Simulation summary

When Y3Mg3PtGa2 (P-62m) is calculated with r2SCAN meta-GGA, the states at Fermi level with spin-orbit coupling is 0.56 per eV per atom. When Y2HfAl9 (P4/mmm) is calculated with r2SCAN meta-GGA, the states at Fermi level with spin-orbit coupling is 0.24 per eV per atom and the cohesive energy with spin-orbit coupling is 4.31 eV/atom.